Zn2Si2SbAs3 (C2), temperature: 600, bands: hse06, doping: 20 | Boltzmann transport with scattering in proportion to the density of states (r²SCAN's bands fitted to HSE06's, with spin-orbit coupling) | Seebeck coefficient at 600 K and an electron concentration of 10²⁰ cm⁻³ with a scattering rate proportional to the density of states: -21 μV/K | thermopower at p = 10²⁰ cm⁻³ and T = 600 K with a scattering rate proportional to the density of states: 87 μV/K